First-principles data

Calculations on Ca1 Co1 O12 P4 (#15) (at 300 K) with r²SCAN+U yield a frequency below which heat is carried (90%) of 204 cm-1. With r²SCAN+rVV10 and r²SCAN, we obtain for Ba5In4Te4S7 (Imm2) a hole Frohlich coupling of 2.78 and a hole polaron binding of 64 meV. Calculations on Sr2FeTiO6 (P4/mmm) with r²SCAN+U yield an energy above hull of 8 meV/atom. Calculations on Al1 In1 Ti2 (#59) with r2SCAN yield a Curie Weiss temperature of 259 K. Calculations on 197Au Mössbauer spectroscopy of Ag1 Au1 In1 (#129) with r2SCAN yield a quadrupole splitting (Au) of -1.34 mm/s, a field gradient Vzz (Au) of -12.6 ×10²¹ V/m² and a field gradient's asymmetry (Au) of 0.00. Calculations on Zr-Mo metallic glass (23 at.% Mo, balance Zr) with r2SCAN (remark: a learned potential made the glass) yield a Young's modulus of 55.361 GPa. Calculations on Hg1 Rb1 Sb1 Se3 (#14) with r²SCAN+rVV10 yield a field gradient Vzz (Hg) of -15.3 ×10²¹ V/m² and a field gradient's asymmetry (Hg) of 0.49. With r2SCAN, we obtain for 193Ir Mössbauer spectroscopy of As2 Ir1 Zr6 (#189) a quadrupole splitting (Ir) of 6.43 mm/s, a field gradient Vzz (Ir) of 41.7 ×10²¹ V/m² and a field gradient's asymmetry (Ir) of 0.00.